r2SCAN+D3(BJ)-ATM run on TaWS3Te (P3m1) finished: density of states within about 0.2 eV of the Fermi level = 0.408 states/eV per atom